1. TiAs2O7 (space group C2/c, no. 15): r²SCAN bulk modulus B 87.8 GPa